{"formula": "MoVS4", "sg": "C2/m", "xc": "r2SCAN+D3(BJ)", "lattice constant a [Å]": 24.63, "lattice constant b [Å]": 3.166, "lattice constant c [Å]": 5.504, "density [g/cm³]": 4.367, "mean distance to the nearest neighbour [Å]": 2.353, "β of the conventional cell [°]": 102.8}
{"formula": "Nb5In", "sg": "P4/mmm", "case": "neutral In monovacancy (VIn), supercell size: 24 atoms, chemical potential limit: In-rich", "xc": "DFT-r2SCAN", "formation energy [eV]": 2.71}